First-principles data

[PBE] half-Heusler lanthanum platinum bismuthide [F-43m]: atomic volume = 28.6 Å3/atom
[PBE] PtTe2 (platinum ditelluride) [P-3m1], neutral Pt vacancy defect (VPt), supercell size: 27 atoms: average nearest-neighbor outward relaxation at the defect site = 0.039 Å, maximum atomic displacement in the host lattice = 0.048 Å
[HSE06] stannite-type copper cadmium tin sulfide, neutral Cd on the S site (CdS), supercell size: 32 atoms: calculated energy gap between occupied and unoccupied states = 0.203 eV
[HSE06@PBE] In2SeS [R3m], sheet, number of layers: 2 (remark: doubtful): ionization potential = 6.45 eV
[PBE+D3(BJ)] Mo3WS5Se3 [P3m1], neutral Se vacancy (site 2 of 3), 36-atom cell: average nearest-neighbor outward relaxation at the defect site = -0.029 Å, maximum atomic displacement in the host lattice = 0.036 Å
[PBEsol] HfGe2TiO8 [I-4]: arithmetic mean of the Voigt and Reuss shear moduli = 79.00 GPa, VRH-averaged elastic modulus E = 212.0 GPa, C11 = 433.8 GPa, C12 = 178.4 GPa, C13 = 133.1 GPa, C33 = 300.4 GPa
[HSE06@PBE] MoSeTe [P-3m1], sheet, number of layers: 4: EA = 4.08 eV
[PBE] AlGaP2 [P3m1], (11-20) surface, 7.8 Å film: average nearest-neighbor distance = 2.339 Å, slab thickness between the outermost nuclei = 6.190 Å, separation of the closest pair of atoms = 2.314 Å